Simulation summary

ZrTaCo3Ni (space group R3m) was studied in PET-OMat-S (machine-learned potential), where its bulk elastic modulus equals 189 GPa.

Within DFT (LDA), Ge substituting for In (next to 6 Cu and 6 In) in CuIn (space group C2/m) (1 in 15) (remark: doubtful: it includes the strain energy of another functional's geometry) is found to have a ΔE_sub of 0.30 eV.

Within rev-vdW-DF2, a nanosheet of Se2Te (space group R-3m, no. 166) (N = 5 layers) is found to have an ionization potential of 5.64 eV.

Within HSE06+D3, a nanosheet of I2OTa (space group C2/m, no. 12) (N = 2 layers) is found to have a calculated minimum direct energy gap of 1.937 eV.

Nb2MoWSe8 (space group Pmm2) was studied in PET-OMat-S (machine-learned potential) (remark: doubtful: it includes the strain energy of another functional's geometry), where its enthalpy of formation equals -0.72 eV atom⁻¹.

A (311)-oriented surface of diamond cubic Si (13.1 Å layer with hydrogen surface passivation) was studied in DFT-PBEsol, where its surface formation energy with respect to the bulk and H2 molecules equals 0.390 J m-2.

Within HISS, a (11-20)-oriented surface of As2HfNi2 (space group P-3m1, no. 164) (film thickness 7.9 Å) (remark: doubtful: it includes the strain energy of another functional's geometry) is found to have a surface energy γ of 1.34 J m-2.

A neutral Ga vacancy defect in As4Ga2Sr3 (space group C2/c, no. 15) (36-atom simulation cell) was studied in DFT-r2SCAN, where its average outward displacement of the defect's nearest neighbors equals -0.176 Å and its largest atomic shift in the host crystal equals 1.029 Å.